Computed values

LDA gives monoclinic W2Mo2SeSTe6 [Pm] (remark: doubtful: it includes the strain energy of another functional's geometry) an energy of mixing from WMoSeTe3 and WMoSTe3 in the Pm structure of -2.629 meV/atom.